Computed values

Task: estimate the r²SCAN+rVV10 result for BiCaSr in I4/mmm.
Answer: density 5.24 g/cm³ and cohesive energy 3.24 eV/atom

Q: What does DFT-r2SCAN give for Zn₂CdLi₃Sb₃ in Imm2?
A: The density is 5.18 g/cm³, the energy above competing phases is 9 meV/atom and the cohesive energy is 2.27 eV/atom.

Q: What does DFT-r2SCAN give for CuNa₅PoO₂ in P4/mmm?
A: The density is 3.69 g/cm³, the energy above competing phases is -12 meV/atom and the cohesive energy is 3.07 eV/atom.

Q: What does r²SCAN+rVV10 give for CsPO₃ in P2₁/c?
A: The density is 3.90 g/cm³ and the cohesive energy is 5.07 eV/atom.

Task: estimate the DFT-r2SCAN result for AlSrF₅ in I4/m.
Answer: density 3.90 g/cm³, energy above competing phases 10 meV/atom and cohesive energy 5.44 eV/atom

Task: estimate the DFT-r2SCAN result for KLaSn in P4/nmm.
Answer: density 3.63 g/cm³ and cohesive energy 3.14 eV/atom

Q: What does DFT-r2SCAN give for InRhNb₆ in Pm3̄?
A: The density is 9.04 g/cm³, the energy above competing phases is 31 meV/atom, the cohesive energy is 5.97 eV/atom and the states at Fermi level is 1.13 per eV per atom.

Task: estimate the DFT-PBEsol result for Zr₂LiN₃ in C2/m.
Answer: density 5.57 g/cm³

Task: estimate the r²SCAN+rVV10 result for SnCs₂H₂F₄ in I4/mmm.
Answer: density 4.23 g/cm³, energy above competing phases 51 meV/atom and cohesive energy 3.60 eV/atom

Q: What does DFT-r2SCAN give for PdRhLi₂H in P4/nmm?
A: The density is 6.96 g/cm³, the cohesive energy is 3.25 eV/atom and the states at Fermi level is 0.31 per eV per atom.

Task: estimate the DFT-r2SCAN result for Sn₂Fe₃Ge in P6/mmm.
Answer: density 7.62 g/cm³, energy above competing phases 117 meV/atom, cohesive energy 4.00 eV/atom and states at Fermi level 0.45 per eV per atom

Task: estimate the DFT-r2SCAN result for YIr2Si2 in I4/mmm.
Answer: density 10.73 g/cm³, cohesive energy 6.72 eV/atom and states at Fermi level 0.35 per eV per atom